monoclinic BaSeS$_{3}$ (001) surface (P2$_{1}$/m, no. 11), 13.6 Å film; DFT-PBEsol; surface energy 0.18 J/m²
orthorhombic Pd$_{2}$GeSi (010) surface (Pmc2$_{1}$, no. 26), 18.8 Å film; DFT-PBE; surface energy 1.41 J/m²
Pd4Ni2Si3 (Amm2), (010) surface, 5.3 Å film; MACE-MPA-0 (machine-learned potential); surface energy 1.69 J/m²
trigonal rubidium hexafluorostannate (10-10) surface (P-3m1, no. 164), 16.1 Å film; DFT-PBE; surface energy 0.16 J/m²
LiFeF4 (Cmmm), (100) surface, 9.7 Å film; DFT-PBE (remark: not the ground state); surface energy 1.31 J/m²
orthorhombic lead(II) chloride (100) surface, 15.1 Å film; DFT-PBEsol; surface energy 0.41 J/m²
MgGeN2 (P3m1), (11-20) surface, 16.0 Å film; vdW-DF-C09 (remark: doubtful: it includes the strain energy of another functional's geometry); surface energy 1.36 J/m²
CuPN2 (I-42d), (110) surface, 4.6 Å film; DFT (LDA); surface energy 1.96 J/m²